* NS [P21/c]: HSE06+D3 density 2.100 g/cm³, ⟨d_NN⟩ 1.623 Å, distance from sulfur to the closest atom in its first coordination shell 1.623 Å, longest S bond length in the first coordination shell 1.629 Å; vs measured: density 2.19 g/cm³ (polymeric (SN)x)
* Ga7AlN8 [R3m]: r2SCAN density 5.782 g/cm³, ⟨d_NN⟩ 1.935 Å, a 3.169 Å, lattice parameter c 62.11 Å, average nearest-neighbor distance at the 4-coordinate N site 1.941 Å
* In3AlP3As [R3m]: r2SCAN density 4.474 g/cm³, ⟨d_NN⟩ 2.497 Å, a 4.132 Å, lattice parameter c 40.61 Å, average nearest-neighbor distance at the 4-coordinate Al site 2.449 Å
* L10 PtCd: r2SCAN density 15.01 g/cm³, ⟨d_NN⟩ 2.848 Å, a 2.979 Å, lattice parameter c 3.833 Å, average nearest-neighbor distance at the 12-coordinate Cd site 2.892 Å
* NiPt3 [Pmmm]: r2SCAN density 18.64 g/cm³, ⟨d_NN⟩ 2.674 Å, a 2.741 Å, b-axis lattice constant 3.804 Å, lattice parameter c 5.504 Å, average nearest-neighbor distance at the 12-coordinate Pt site 2.735 Å
* Ba2SrNa [Pmmm]: PBEsol density 3.084 g/cm³, ⟨d_NN⟩ 4.060 Å, a 4.707 Å, b-axis lattice constant 6.616 Å, lattice parameter c 6.660 Å, average nearest-neighbor distance at the 8-coordinate Na site 4.069 Å
* LiYS2 [I-42d]: r2SCAN density 2.599 g/cm³, ⟨d_NN⟩ 2.528 Å, a 5.783 Å, lattice parameter c 12.22 Å, average nearest-neighbor distance at the 4-coordinate Y site 2.604 Å
* Zr5TiO3 [P31m]: r2SCAN density 6.582 g/cm³, ⟨d_NN⟩ 2.263 Å, a 5.589 Å, lattice parameter c 5.148 Å, avg. distance from Ti to its 3 NNs 2.233 Å, avg. distance from Zr to its 3 NNs 2.307 Å
* Nb4GaSi [I422]: r2SCAN density 7.792 g/cm³, ⟨d_NN⟩ 2.641 Å, a 6.231 Å, lattice parameter c 5.154 Å, average nearest-neighbor distance at the 15-coordinate Nb site 3.056 Å
* In3GaTeSeS2 [Pm]: r2SCAN density 5.272 g/cm³, ⟨d_NN⟩ 2.554 Å, a 4.970 Å, b-axis lattice constant 4.046 Å, lattice parameter c 10.73 Å, lattice parameter β (conventional cell) 90.20 °
* ScInS3 [R3c]: r2SCAN density 3.900 g/cm³, ⟨d_NN⟩ 2.558 Å, a 6.537 Å, lattice parameter c 17.67 Å, average nearest-neighbor distance at the 6-coordinate In site 2.652 Å
* RbBaAs [P4/nmm]: r2SCAN density 3.750 g/cm³, ⟨d_NN⟩ 3.447 Å, a 5.703 Å, lattice parameter c 8.108 Å, average nearest-neighbor distance at the 8-coordinate As site 3.508 Å